{"formula": "CsPbBr2Cl", "sg": "Cmcm", "xc": "r2SCAN+rVV10 shifted to the HSE06 gap", "photon energy hν at the 1 per micron onset of direct absorption [eV]": 3.99, "calculated absorption onset energy minus bandgap [eV]": 0.15, "photon energy hν at the 10 per micron onset of direct absorption [eV]": 4.34, "α_dir(589 nm) [per μm]": 0.00, "limiting efficiency of a 0.5-micrometre-thick solar cell based on the direct absorption spectrum [%]": 0.0}